Computed values

formula & system & method & remark & defect formation energy ΔHD,q (q = +2, EF = EV) [eV] & defect formation energy ΔHD,q (q = +1, EF = EV) [eV] & defect formation energy E^f for a mid-gap Fermi level [eV] \\
\hline
zinc telluride (ZnTe) & Al interstitial defect, growth conditions chosen to minimise the dopant's formation energy, Al chemical potential 0 eV referenced to the element & r2SCAN+rVV10 with HSE06 band edges & a lower state may be missing; the guest may have taken a host atom's site; not checked against measurements & 0.66 & 1.23 & 2.39 \\